DFT results

Formula; Symmetry; System; Theory; Remark; Result
TaSiGe2; P-4m2; -; PBEsol; doubtful: the cell and its end members may not have kept one structure; SiGe–TaGe mixing energy (F-43m endmembers as reference) 150.8 meV atom⁻¹
AlAuNiHf; No. 164; -; PBEsol; -; density of states N(E) averaged over approximately EF ± 0.4 eV 0.449 states/eV per atom
CuHg2InS4; Pmn21; Pb substituting for Cu, 1 in 4; r2SCAN-L; doubtful: it includes the strain energy of another functional's geometry; energy of substitution 0.72 eV
PdPtTe4(110) surface; No. 12; 4.0 Å film; r2SCAN+D3(BJ); -; calculated E_gap 0.00 eV
AgIn5; Cmmm; -; r2SCAN-L; -; density of states N(E) averaged over approximately EF ± 0.2 eV 0.428 states/eV per atom
PtRh2Ir(110) surface; No. 123; 5.7 Å film; HSE06; -; work function 5.27 eV
MgZnNa4Si2Se8; Amm2; -; PBEsol; -; electron effective mass 0.21 mₑ
Sn8Ni3CoPd2; No. 1; -; N12; -; density of states N(E) averaged over approximately EF ± 0.4 eV 0.482 states/eV per atom
AgBS2; -; (001) film, about 9 Å thick (on the ordered crystal's own axes); HSE12; -; calculated direct gap Eg,dir 3.137 eV
YLuInSc3Pd6; Imm2; -; HSE06; -; heat of formation -1.00 eV per atom
Y3Rh9Sn3Si2; P-62m; Sc substituting for Y, 1 in 6; MS-B86bl; -; density of states N(E) averaged over approximately EF ± 0.4 eV 0.286 states/eV per atom
Ga3PtHf4; No. 25; neutral Ga-on-Pt antisite defect, 32-atom cell; MS-B86bl; -; density of states N(E) averaged over approximately EF ± 0.4 eV 0.598 states/eV per atom
AlGa2Ni; No. 63; -; PET-OMat-S (machine-learned potential); -; "G_VRH 33.83 GPa; Hill Young's modulus EH 90.86 GPa; ν_VRH 0.343; speed of sound (longitudinal, polycrystalline) 4.751 km/s; transverse elastic wave velocity in the polycrystal 2.324 km/s; θD from elastic constants 315.7 K"
PtPdGe; No. 129; -; vdW-DF-C09; -; density of states N(E) averaged over approximately EF ± 0.4 eV 0.194 states/eV per atom
Ga5PAs4; No. 44; -; PBEsol; -; heat of formation -0.33 eV per atom
nickel(II) telluride(100) surface; No. 87; 4.5 Å film; PBEsol; -; specific surface energy 0.55 J m-2